Simulation summary

With vdW-DF2, we obtain for GaEt3 adsorbed on bare Pt(111) (non-dissociative adsorption, θ = 0.94 nm⁻²) (remark: the same calculation in r2SCAN+rVV10 missed its lab check; at best metastable, as a reacted form is lower in r2SCAN+rVV10) an adsorption energy, negative when adsorption is favourable of -0.89 eV.
Calculations on the decomposition of surface-bound O2 to 2 surface-bound oxygen atoms on Ru(0001) already carrying 11.8 O per nm² (1.02 nm² surface supercell) with optB88-vdW//rev-vdW-DF2 (remark: the same calculation in rev-vdW-DF2 missed its lab check on clean surfaces' barriers) yield a barrier height from the adsorbed reactant to the transition state of 0.14 eV and an ETS − E(separately adsorbed products) of 2.76 eV.
With HSE06 on r²SCAN geometries, we obtain for an In atom (with a share of the trapped electrons; neighbours O at 2.18, 2.21, 2.27, 2.35 and 2.41 Å; nearest metal Zn at 2.71 Å; 2.0 Å from the defect) at an O vacancy (charge 0; the missing O was bonded to 2 In and 3 Zn; nearest metals Zn at 1.7 Å, In at 2.0 Å, Zn at 2.2 Å, Zn at 2.6 Å and In at 2.6 Å) in a-InZnO (In:Zn = 1:1) (remark: such values missed their lab check, which had only other elements; a learned potential made the glass; the sign means little, as η is near 1) a nuclear quadrupole interaction constant C_Q(¹¹⁵In) of 220 MHz and an asymmetry ηQ of the quadrupole coupling tensor of 0.89.
Calculations on the etch step (*Si)2(*SiF)SiF + H2O(g) → (*Si)2SiF(OH) + *SiHF (H2O breaking the Si-Si dimer bond) on (2×1)-reconstructed Si(100) surface with each dimer atom capped by a single F (1.18 nm² supercell) with HSE06-D3(BJ)//r²SCAN+rVV10 with a ωB97M-V cluster correction (remark: r2SCAN+rVV10 missed its lab check on barriers) yield an energy barrier from the adsorbed reactants to the transition state of 1.15 eV, a relative TS energy (separated reactants = 0) of 0.68 eV and a reverse barrier of 2.02 eV.
With r2SCAN meta-GGA, we obtain for an O atom (bonded to 2 In and 1 Ga at 1.77 to 2.17 Å) in amorphous In-Ga oxide (In:Ga = 1:1) (defect-free, quenched sample 4) (remark: such values missed their lab check; a learned potential made the glass) a NQCC C_Q for ¹⁷O of 4.74 MHz and an asymmetry ηQ of the quadrupole coupling tensor of 0.46.
Calculations on GaN (P63mc) with Se on 2.08% of the N sites (9.2×10²⁰ cm⁻³) (periodic array of neutral dopants, at the undoped r2SCAN lattice, no spin-orbit coupling) with LAK on r²SCAN geometries (remark: the same calculation in HSE06 missed its lab check) yield a shift of the absorption onset to higher energy on filling the rigid bands of the undoped host with as many electrons of 1.290 eV, an optical mass m_opt of the unperturbed host bands filled to the same electron concentration of 0.420 m₀ and a bare plasma energy for the same number of electrons in the rigid bands of the undoped host of 1.73 eV.
With r²SCAN+rVV10, we obtain for Sc-doped layered hexagonal GaN (33.3% of cation sites, layers held flat) (epitaxially strained to the (0001) plane of the wurtzite phase at +1% biaxial strain, single Ga32Sc16N48 SQS) (remark: the same calculation in HSE06 missed its lab check) a calculated band-gap energy (counting any defect levels) of 2.38 eV.
With HSE06 hybrid DFT, we obtain for Pb on the Hf site in m-hafnium oxide (most stable configuration of each charge state) (remark: not checked against measurements) an algebraically smallest eigenvalue of Pij, the elastic dipole tensor, in the -2 charge state with EF at the valence-band edge (positive if the crystal expands) of 16.3 eV, a middle eigenvalue of the elastic dipole tensor, charge state -2, EF at the valence band maximum (positive for lattice expansion) of 21.5 eV and a largest eigenvalue of the defect force-dipole tensor at charge -2, with the Fermi level at the valence band edge (positive when the defect expands the lattice) of 29.7 eV.
With r²SCAN + Boltzmann transport with a constant mean free path, we obtain for cobalt diantimonide in Pnnm (r2SCAN-optimized geometry with lattice parameters c < a < b) (remark: this method missed its lab check; so anisotropic that a polycrystal's value can lie far from the mean) an apparent carrier concentration from the magnitude of the mean Hall coefficient at 295 K of 0.811 ×10²² cm⁻³ and a Hall mobility per nm of mean free path at 295 K of 2.91 cm²/(V s).
With DFT-LDA, we obtain for La/Al co-doped SrTiO3 perovskite (1 La replacing Sr and 1 Al replacing Ti per 4 f.u.) (lowest-energy arrangement considered, -1% biaxial epitaxial strain, (001) film, SG P2) (remark: not checked against measurements; for one orientation of the dopants) an E(strained) − E(stress-free) of 4.2 meV per formula unit and an average biaxial stress (+ tensile, − compressive) of -2.1 GPa.
Calculations on the transition state for diffusion of N into the Si-terminated C54-TiSi2(111) surface (axes a < b < c, 1.5 N atoms/nm², between its most stable site on the surface and that up to 2.15 Å deep) with rev-vdW-DF2 (remark: the clean surface is partly reconstructed) yield a Δz of N from the topmost clean-surface atoms (positive outward) of -0.15 Å, a minimum N–Si interatomic distance of 1.77 Å, a minimum N–Ti interatomic distance of 1.97 Å and a q_Bader(N) of -1.62 e.
With optB88-vdW//rev-vdW-DF2, we obtain for Ti(CH3CH(CH3)O)2 adsorbed on Al-terminated γ-TiAl(110) (remark: the same calculation in rev-vdW-DF2 missed its lab check) a formation energy taking Ti(s), CH4(g), H2O(g) and H2(g) as the reference states of 0.08 eV.
With HSE06 + Boltzmann transport with a constant mean free path, we obtain for CaZn2Si2 in I4/mmm (r2SCAN structure) (remark: the same calculation in r2SCAN missed its lab check; a component's sign depends on the scattering that is assumed) a low-field ordinary Hall constant at 295 K for a field applied along the a direction (positive if hole-like) of 4.38 ×10⁻¹⁰ m³/C, an initial slope dρ_H/dB of the ordinary Hall resistivity at 295 K for B ∥ c (negative if electron-like) of -4.02 ×10⁻¹⁰ m³/C and a direction-averaged initial slope dρ_H/dB of the ordinary Hall resistivity at 295 K (negative if electron-like) of 1.58 ×10⁻¹⁰ m³/C.
With HSE06-D3(BJ)//r²SCAN+rVV10, we obtain for the reaction MoOF4 → MoOF3* + F* on native copper oxide modeled as Cu2O(100) with 5.6 bridging OH nm⁻² (1.43 nm² surface unit cell) (remark: r2SCAN+rVV10 missed its lab check on barriers; a lower path may exist) an ETS − E(separated reactants) of -0.46 eV.
Calculations on gaseous SnMe3(CH2Ph) (name: (benzyl)trimethyltin) with ωB97M-V//ωB97X-D3(BJ) yield a positive-ion energy change on relaxing from the neutral's geometry of -0.55 eV.
Calculations on CHCHCHCHC(ads) → CHCHCH(ads) + CHC(ads) on mixed-terminated (Al/Ir) IrAl(110) with rev-vdW-DF2 yield a C–C distance at the transition state (breaking bond) of 2.12 Å, a magnitude of the TS imaginary frequency with the slab atoms held fixed of 415 cm^-1, a net Bader charge on the adsorbate in the activated complex of -1.17 e and a ZPE correction to the forward barrier of -0.10 eV.
With RPBE//rev-vdW-DF2, we obtain for an overlayer of Al(CH3) on Al-terminated Al3Ti(110) (1.4 nm² surface supercell) (remark: not checked against measurements) a mean formation energy per adsorbate at 0.7 per nm², against Al(s), CH4(g) and H2(g) of 0.24 eV, a mean formation energy per adsorbate at 2.9 per nm², against Al(s), CH4(g) and H2(g) of 0.34 eV, a mean formation energy per adsorbate at 4.3 per nm², against Al(s), CH4(g) and H2(g) of 0.41 eV, a mean formation energy per adsorbate at 5.7 per nm², against Al(s), CH4(g) and H2(g) of 0.45 eV, a mean formation energy per adsorbate at 8.6 per nm², against Al(s), CH4(g) and H2(g) of 0.65 eV and a mean formation energy per adsorbate at 10.0 per nm², against Al(s), CH4(g) and H2(g) of 0.87 eV.
With GGA-PBEsol, we obtain for wurtzite Zn0.67Mg0.33O with Ce on 4.17% of the cation sites and compensating vacancies on 4.17% of the cation sites (stress-free, one quasi-random Zn28Mg16Ce2O48 cell) (remark: not checked against measurements) an a lattice parameter of 3.296 Å and a unit-cell parameter c of 5.080 Å.
Calculations on the reaction P-O + NH3 → P-NH2 + H-O of one molecule with one P-O bond in Si28B6P4O75 glass (a borophosphosilicate with Si, B and P in the atomic proportions 14:3:2) (one typical scissile bond of 1.56 Å, first coordination shell of the attacked P: 4 O, of the leaving O: 1 P and 1 Si subtending 151°) with transition-state theory on r²SCAN+rVV10 (remark: not checked against measurements; the glass is a bond-switching model; may be several orders of magnitude too high; the highest of 2 saddles; the H passes by way of another atom; a higher saddle may lie on the way; no tunnelling or back reaction) yield a log10(k/s⁻¹) at 25 °C, with the molecule already next to the bond of -20.1 and a reaction rate per bond at 25 °C in equilibrium with a gas reservoir at 1 bar (log10 of the value in s⁻¹) of -21.0.
With HSE06 hybrid DFT, we obtain for In on B's site beside an adatom of H in free-standing monolayer h-BN (remark: depends on the cell's size; a lower bound, as the guest's own compounds aren't counted; not checked against measurements) a formation energy when neutral (B-rich, with In from solid In and H from H2 gas) of 5.56 eV and a formation energy when neutral (N-rich, with In from solid In and H from H2 gas) of 2.90 eV.
With rev-vdW-DF2, we obtain for IrSi(011) (axes b < a < c), Si-terminated, with an atomic H adlayer (1.57 nm² surface supercell) a Φ at 0.6 adsorbates per nm² of 4.90 eV, a mean Bader charge per adsorbate at 0.6 per nm² of -0.07 e, a Φ at 7.6 adsorbates per nm² of 5.07 eV, a mean Bader charge per adsorbate at 7.6 per nm² of -0.35 e, a Φ at 10.2 adsorbates per nm² of 5.08 eV and a mean Bader charge per adsorbate at 10.2 per nm² of -0.35 e.
With HSE06-D3(BJ)//r²SCAN+rVV10, we obtain for the reaction PH3(g) → PH2* + H* (dissociative adsorption) at the two atoms of one dimer (bare Si and bare Si) on bare Si0.75Ge0.25(001)-2×1 surface (surface cell area 2.41 nm²) (remark: not checked against measurements; one random arrangement of the alloy) a precursor-state adsorption energy before reaction (negative = bound) of -1.52 eV and a ΔE_rxn from the separated reactants to the product of -2.36 eV.
Calculations on w-GaN:Lu with Lu at 33.3% of cation sites ((0001)-oriented film at -3% biaxial strain, single Ga32Lu16N48 special quasirandom structure) with GGA-PBEsol (remark: not checked against measurements) yield a piezoelectrically stiffened longitudinal sound velocity along the c axis of 5.92 km s⁻¹.
Calculations on bis(cyclopentadienyl)dihydridomolybdenum adsorbed on a full inhibitor layer of acetic acid (bound by AcOH + OH* → C2H3O2* + H2O; 5.4 per nm²), less one molecule per cell, on amorphous Al2O3 with 7.2 OH/nm² (1.11 nm² surface unit cell) with transition-state theory on ωB97M-V//r²SCAN+rVV10 (remark: not checked against measurements; one patch of a glass that a learned potential made; the reference layer relaxed to a lower form; the slab has a lower form; with estimated vibrations) yield an Arrhenius activation energy of molecular desorption at 250 °C of 0.82 eV, a log10 of the rate coefficient for molecular desorption in s⁻¹ at 150 °C of 7.3, a log10 of the rate coefficient for molecular desorption in s⁻¹ at 250 °C of 9.2 and a log10 of the rate coefficient for molecular desorption in s⁻¹ at 350 °C of 10.4.
With r²SCAN+rVV10, we obtain for a free-standing h-BN monolayer with one N vacancy and one P atom on its surface (the relaxed defect's two sides differ, and one is called the upper, where it lands from above) a height above the sheet's mid-plane of 1.29 Å, a q_Bader(P) of -0.47 e, a magnetic moment in the PAW sphere of P of 0.00 μB, a shortest distance between the guest P and the B atoms of the sheet of 1.88 Å, a maximum displacement d_max of any atom in the sheet of 1.07 Å and a net spin moment of 0.00 μB.
Calculations on the third transition state in the aqueous cleavage of the Si-Si bond of SiH2(OH)-SiH2BH3⁻ (a cluster model of boron-doped silicon) by OH⁻ (3 further explicit waters, etchant at 1 mol/L, associative path; at this point: H transfer) with B3LYP-D4/C-PCM (remark: continuum solvation is poor at so high a charge) yield a d(Si–Si) for the bond to the leaving group of 3.821 Å and an imag. freq. (abs. value) of 1054 cm^-1.
Calculations on the aqueous conversion of [In(C5H7O2)(OH)(H2O)3]⁺ (octahedral, singlet, ligand bound by 2 carbonyl O) to [In(C5H7O2)(OH)(H2O)4]⁺ (pentagonal bipyramidal, singlet, ligand bound by 2 carbonyl O) (balanced by liquid water; ligand, in any protonation state: acetylacetonate) with PBE0-D3(BJ)/SMD//B3LYP-D4 with no outer waters (remark: not checked against measurements) yield a ΔG°(25 °C) of 23.2 kJ mol⁻¹.
Calculations on a complex of N on the S site and a S-site vacancy in molybdenite (molybdenum disulfide) in P63/mmc (2H polytype, at the measured lattice, charge +1, atom: Mo with 1 N at 1.93 Å and 4 S at 2.37 Å, 1.9 Å from the defect) with r2SCAN meta-GGA yield a net Bader charge on Mo in the ground state of 1.39 e.
Calculations on a slab model of the orthorhombic Pca21 Hf0.5Zr0.5O2 (011) surface (free-standing, 8 cation layers) (polar axis [001], Hf planes alternating with Zr planes, O → 2 F substitution at a coverage of 2 per 37 Å² on each surface) with PBEsol on r²SCAN+rVV10 geometries (remark: not checked against measurements; includes the effect of the field from its faces' net charge; rough, as the bare film leaves this phase) yield an E(products) − E(reactants) per O replaced by 2 F when the clean slab reacts with HF and liberates H2O of -1.768 eV.
With r²SCAN ΔSCF on HSE06 geometries, we obtain for a Hf atom (bonded to 7 O at 2.01 to 2.24 Å; 3.0 Å into the amorphous HfO2 from the interface) in a stack of HfO2/GaAs(110) (remark: atoms' shifts narrowly missed their lab check; one small model of the interface; the frozen core made Hf's shifts 21% too large in test molecules) a Hf 4f BE shift (reference: mean peak position inside the amorphous HfO2 film) of -0.15 eV.
Calculations on SiCl2F* → SiCl2* + F* on Ni/Si-terminated NiSi(111) with harmonic transition-state theory on RPBE//rev-vdW-DF2 yield a log10 k_fwd (s⁻¹) at 200 °C of 3.7, a log10 k_fwd (s⁻¹) at 300 °C of 5.2, a log10 k_fwd (s⁻¹) at 400 °C of 6.3 and a log10 of the backward rate constant in site⁻¹ s⁻¹ at 300 °C and unit coverages of 1.5.
Calculations on Sb substituting for Si at the coincidence interface of Si-terminated CoSi2(111) with Si-terminated 3C-SiC(111) (one solute atom per 1.10 nm², matched at 9:13 surface cells, rotated by 13.9°, SiC strained by 1.5% and 1.5%) with GGA-PBEsol (remark: not checked against measurements; an idealized interface, with no sites tried inside the SiC) yield a segregation energy at the most stable site, relative to a substitutional site in bulk CoSi2 (negative = favorable segregation) of -0.50 eV.